Computed values

r2SCAN+rVV10 gives In(SeO3)Cl (space group Pbca) a monolayer strain on release from the crystal of 0.0 %, a bulk interlayer spacing of 8.04 Å and a minimum interlayer atom–atom distance of 3.37 Å. r2SCAN+rVV10 gives BeNH (space group P4/nmm) a monolayer strain on release from the crystal of 0.0 %, a bulk interlayer spacing of 4.52 Å and a minimum interlayer atom–atom distance of 2.34 Å. r2SCAN+rVV10 gives Ni5SnS2 (space group I4/mmm) a monolayer strain on release from the crystal of 0.0 %, a bulk interlayer spacing of 8.64 Å and a minimum interlayer atom–atom distance of 3.54 Å. r2SCAN+rVV10 gives Cu2Cd3Br8 (space group C2/m) a monolayer strain on release from the crystal of -0.4 %, a bulk interlayer spacing of 6.32 Å and a minimum interlayer atom–atom distance of 3.43 Å. r2SCAN+rVV10 predicts that Nb2CS2 (space group R-3m, no. 166) has a monolayer strain on release from the crystal of -0.2 %, a bulk interlayer spacing of 8.56 Å and a minimum interlayer atom–atom distance of 3.51 Å. r2SCAN+rVV10 predicts that AlTa2Te4 (space group P2_1/c, no. 14) has a monolayer strain on release from the crystal of 0.0 %, a bulk interlayer spacing of 7.07 Å and a minimum interlayer atom–atom distance of 3.92 Å. r2SCAN+rVV10 predicts that SiTe (space group R-3m, no. 166) has a monolayer strain on release from the crystal of -1.6 %, a bulk interlayer spacing of 3.99 Å and a minimum interlayer atom–atom distance of 2.70 Å. r2SCAN+rVV10 predicts that YInSe3 (space group R3m) has a monolayer strain on release from the crystal of -0.2 %, a bulk interlayer spacing of 9.70 Å and a minimum interlayer atom–atom distance of 3.81 Å. r2SCAN+rVV10 predicts that Ti2SiAsTe2 (space group P-4m2, no. 115) has a monolayer strain on release from the crystal of -0.2 %, a bulk interlayer spacing of 9.75 Å and a minimum interlayer atom–atom distance of 4.09 Å. r2SCAN+rVV10 gives Ta2IrS6 (space group C2/m, no. 12) a monolayer strain on release from the crystal of 0.0 %, a bulk interlayer spacing of 6.05 Å and a minimum interlayer atom–atom distance of 3.55 Å. r2SCAN+rVV10 gives ZrHTeI (space group R3m, no. 160) a monolayer strain on release from the crystal of 0.0 %, a bulk interlayer spacing of 7.48 Å and a minimum interlayer atom–atom distance of 4.10 Å. r2SCAN+rVV10 gives SnBi (space group P4/nmm, no. 129) a monolayer strain on release from the crystal of -3.6 %, a bulk interlayer spacing of 4.52 Å and a minimum interlayer atom–atom distance of 3.88 Å. r2SCAN+rVV10 gives Co2AsTe2 (space group P6_3/mmc, no. 194) a monolayer strain on release from the crystal of -1.7 %, a bulk interlayer spacing of 8.16 Å and a minimum interlayer atom–atom distance of 3.70 Å. r2SCAN+rVV10 gives TaNbSe (space group P4/nmm, no. 129) a monolayer strain on release from the crystal of -0.2 %, a bulk interlayer spacing of 9.90 Å and a minimum interlayer atom–atom distance of 3.61 Å. r2SCAN+rVV10 predicts that AlOCl (space group Pca21) has a monolayer strain on release from the crystal of 0.0 %, a bulk interlayer spacing of 8.15 Å and a minimum interlayer atom–atom distance of 3.63 Å. r2SCAN+rVV10 predicts that AlBS3 (space group Cmc2_1, no. 36) has a monolayer strain on release from the crystal of 0.0 %, a bulk interlayer spacing of 9.22 Å and a minimum interlayer atom–atom distance of 3.80 Å. r2SCAN+rVV10 predicts that HfNbS4 (space group C2/m, no. 12) has a monolayer strain on release from the crystal of 0.0 %, a bulk interlayer spacing of 5.89 Å and a minimum interlayer atom–atom distance of 3.52 Å. r2SCAN+rVV10 predicts that BaPdAl (space group P4/nmm, no. 129) has a monolayer strain on release from the crystal of -0.9 %, a bulk interlayer spacing of 8.97 Å and a minimum interlayer atom–atom distance of 4.44 Å. r2SCAN+rVV10 predicts that BiAsTeSe2 (space group R3m, no. 160) has a monolayer strain on release from the crystal of -0.4 %, a bulk interlayer spacing of 9.78 Å and a minimum interlayer atom–atom distance of 3.78 Å. r2SCAN+rVV10 gives Ca2PdSi (space group R3m, no. 160) a monolayer strain on release from the crystal of 2.4 %, a bulk interlayer spacing of 7.49 Å and a minimum interlayer atom–atom distance of 4.41 Å. r2SCAN+rVV10 gives LuAgP2S6 (space group P-31c, no. 163) a monolayer strain on release from the crystal of 0.0 %, a bulk interlayer spacing of 6.48 Å and a minimum interlayer atom–atom distance of 3.74 Å. r2SCAN+rVV10 predicts that Ni5GeTe2 (space group I4/mmm, no. 139) has a monolayer strain on release from the crystal of -0.3 %, a bulk interlayer spacing of 9.61 Å and a minimum interlayer atom–atom distance of 3.87 Å. r2SCAN+rVV10 predicts that Ge5Te6 (space group R-3m, no. 166) has a monolayer strain on release from the crystal of -0.3 %, a bulk interlayer spacing of 20.70 Å and a minimum interlayer atom–atom distance of 3.91 Å. r2SCAN+rVV10 gives NbSeS (space group R3m) a monolayer strain on release from the crystal of 0.0 %, a bulk interlayer spacing of 6.27 Å and a minimum interlayer atom–atom distance of 3.62 Å. r2SCAN+rVV10 gives GeS (space group P63mc) a monolayer strain on release from the crystal of -1.3 %, a bulk interlayer spacing of 4.46 Å and a minimum interlayer atom–atom distance of 3.71 Å. r2SCAN+rVV10 gives Sb2TeS2 (space group R3m, no. 160) a monolayer strain on release from the crystal of -0.3 %, a bulk interlayer spacing of 9.57 Å and a minimum interlayer atom–atom distance of 3.74 Å. r2SCAN+rVV10 gives Nd2Te5 (space group Cmcm, no. 63) a monolayer strain on release from the crystal of 0.0 %, a bulk interlayer spacing of 22.30 Å and a minimum interlayer atom–atom distance of 4.34 Å.